Simulation summary

formula; symmetry; case; method; remark; result
La2IrNi4Sb3; P-4m2; -; PET-OMat-S (machine-learned potential); -; energy of formation -0.58 eV/atom
La4YAl3O12; P-1, triclinic; -; MACE-MPA-0 (machine-learned potential); -; volume 12.3 Å³/atom
Sr2Au3AgGa4; P-4m2, tetragonal; neutral missing Au atom (v_{Au}) (5-fold site), 30-atom cell, from the pure elements; r2SCAN+rVV10; -; defect formation energy 1.75 eV
(100)-oriented TaNbN2 surface; Imm2, orthorhombic; 8.7 Å film; r2SCAN+rVV10; doubtful: it includes the strain energy of another functional's geometry; surface energy 3.87 J/m2
(001)-oriented CaGa2Al surface; Pnma, orthorhombic; 16.7 Å film; DFT (PBEsol); -; work function 3.85 eV
(100)-oriented GdMn2Si2 surface; I4/mmm, tetragonal; 3.9 Å film; DFT (PBEsol); -; surface energy 2.23 J/m2
Mg2LaZn2; I4/mmm, tetragonal; -; HSE06 hybrid DFT; doubtful: it includes the strain energy of another functional's geometry; energy of formation -0.25 eV/atom
Au7Al3; P63mc; -; DFT-LDA; -; density of states within about 0.4 eV of the Fermi level 0.280 states/eV per atom
(010)-oriented Sc2IrCoGa4 surface; Amm2, orthorhombic; 6.1 Å film; BLYP; -; theoretical band gap 0.00 eV
GdAuCu4; F-43m, cubic; Fe replacing Cu (Fe_{Cu}), 1 in 16; HSE06 hybrid DFT; -; "density of states within about 0.4 eV of the Fermi level 0.352 states/eV per atom; spin polarisation near the Fermi level -11.79 %; net spin moment of the cell 32.22 μB; largest spin moment on one atom 7.119 μB"
Y2C; P-3m1; (11-20) surface, 8.9 Å film; MS-B86bl; -; density of states within about 0.2 eV of the Fermi level 0.768 states/eV per atom
Zr5Ta3Rh; Imm2, orthorhombic; -; r2SCAN meta-GGA; -; "density of states within about 0.4 eV of the Fermi level 1.226 states/eV per atom; energy of mixing from Zr8Rh and Ta8Rh in the I4/mmm structure 111.5 meV/atom"